DFT results

polar o-ZrO2 co-doped on the cation sublattice with La (6.25%) and Ta (6.25%), Zr28La2Ta2O64 SQS (one configuration), (001) film strained biaxially by -2%, collective polarization reversal, anions crossing the cation planes, Pbcm-mediated
functional: LDA
remark: the same calculation in r2SCAN+rVV10 missed its lab check; real films switch at far lower fields
intrinsic coercive field from the path's steepest slope (forward): 15.2 MV/cm
intrinsic coercive field from the path's steepest slope (backward): 14.3 MV/cm

polar Pca2₁ phase of Hf0.5Zr0.5O2 with 12.5 cat.% Ce, Hf14Zr14Ce4O64 SQS (one configuration), (001) film strained biaxially by +2%, collective polarization reversal, anions crossing the cation planes, Pbcm-mediated
functional: r²SCAN
remark: the same calculation in r2SCAN+rVV10 missed its lab check; real films switch at far lower fields
intrinsic coercive field from the path's steepest slope (forward): 15.2 MV/cm
intrinsic coercive field from the path's steepest slope (backward): 15.1 MV/cm

polar Pca2₁ phase of Hf0.75Zr0.25O2 with 6.25 cat.% Ti, zero stress, single Hf23Zr7Ti2O64 SQS cell, homogeneous polarization switching with polar and spacer layers interchanged
functional: LDA
remark: the same calculation in r2SCAN+rVV10 missed its lab check; another path to the same state is lower; real films switch at far lower fields
intrinsic coercive field from the path's steepest slope (forward): 18.0 MV/cm
intrinsic coercive field from the path's steepest slope (backward): 18.6 MV/cm

polar o-ZrO2 co-doped on the cation sublattice with La (9.38%) and V (9.38%), zero stress, single Zr26La3V3O64 SQS cell, homogeneous polarization switching with polar and spacer layers interchanged
functional: r²SCAN
remark: the same calculation in r2SCAN+rVV10 missed its lab check; the polar phase is strongly distorted; real films switch at far lower fields
intrinsic coercive field from the path's steepest slope (forward): 4.6 MV/cm
intrinsic coercive field from the path's steepest slope (backward): 7.2 MV/cm

polar o-HfO2 co-doped on the cation sublattice with La (6.25%) and Ta (6.25%), ε = -2% (biaxial), (001) film, Hf28La2Ta2O64 SQS supercell, uniform P reversal along the tetragonal-mediated path
functional: r²SCAN
remark: the same calculation in r2SCAN+rVV10 missed its lab check; real films switch at far lower fields
intrinsic coercive field from the path's steepest slope (forward): 15.6 MV/cm
intrinsic coercive field from the path's steepest slope (backward): 15.4 MV/cm

wz-BeO with a cation-site Zn concentration of 50%, fully relaxed, one Be24Zn24O48 SQS, uniform switching through the layered hexagonal (P6_3/mmc) structure
functional: r²SCAN
remark: the same calculation in r2SCAN+rVV10 missed its lab check; real films switch at far lower fields
intrinsic coercive field from the path's steepest slope (forward): 31.6 MV/cm
intrinsic coercive field from the path's steepest slope (backward): 31.5 MV/cm

polar orthorhombic (Pca21) HfO2 with Sr on 6.25% of the cation sites and W on 6.25% of the cation sites, stress-free, one quasi-random Hf28Sr2W2O64 cell, uniform polarization reversal with the polar and spacer layers swapping roles
functional: r²SCAN
remark: the same calculation in r2SCAN+rVV10 missed its lab check; another path to the same state is lower; real films switch at far lower fields
intrinsic coercive field from the path's steepest slope (forward): 11.7 MV/cm
intrinsic coercive field from the path's steepest slope (backward): 9.0 MV/cm

polar orthorhombic (Pca21) HfO2 with Al on 6.25% of the cation sites and Nb on 6.25% of the cation sites, (001) film at 0% biaxial strain, one quasi-random Hf28Al2Nb2O64 cell, uniform polarization reversal with oxygen crossing the cation planes, through Pbcm
functional: r2SCAN+rVV10
remark: this method missed its lab check; real films switch at far lower fields
intrinsic coercive field from the path's steepest slope (forward): 16.1 MV/cm
intrinsic coercive field from the path's steepest slope (backward): 16.1 MV/cm

Y-substituted polar orthorhombic HfO2 with Y on 12.5% of cation sites and 3.12% of the O sites vacant to compensate it, film orientation (001), biaxial strain -2%, one Hf28Y4O62 SQS, switching path: uniform, polar ↔ spacer layer swap
functional: r²SCAN
remark: the same calculation in r2SCAN+rVV10 missed its lab check; includes an atom's hop to another site; real films switch at far lower fields
intrinsic coercive field from the path's steepest slope (forward): 10.2 MV/cm
intrinsic coercive field from the path's steepest slope (backward): 4.4 MV/cm

ZrO2 (Pca2₁), (011) film, +3% biaxial strain, homogeneous switching via Pbcm with O crossing the cation planes
functional: r²SCAN
remark: the same calculation in r2SCAN+rVV10 missed its lab check; real films switch at far lower fields
intrinsic coercive field from the path's steepest slope (forward): 13.3 MV/cm
intrinsic coercive field from the path's steepest slope (backward): 13.3 MV/cm

Sc-substituted polar orthorhombic HfO2 with Sc on 12.5% of cation sites and 3.12% of the O sites vacant to compensate it, ε = 0% (biaxial), (001) film, Hf28Sc4O62 SQS supercell, uniform P reversal along the tetragonal-mediated path
functional: r2SCAN+rVV10
remark: this method missed its lab check; the tetragonal structure is distorted; real films switch at far lower fields
intrinsic coercive field from the path's steepest slope (forward): 14.7 MV/cm
intrinsic coercive field from the path's steepest slope (backward): 12.3 MV/cm